RaAlO6I [P312], neutral iodine self-interstitial, 27-atom supercell / r²SCAN (remark: doubtful: the cell's symmetry or starting geometry may have kept it from a lower structure) / max. displacement of host atoms 0.350 Å
TaIr [Pmma], molybdenum atom occupying an iridium lattice site (site 2 of 2), 1 out of 12 / vdW-DF-cx (remark: doubtful: the cell, or its vacuum, may be too small for this result) / D(E) averaged from about 0.4 eV below to about 0.4 eV above EF 0.739 states/eV per atom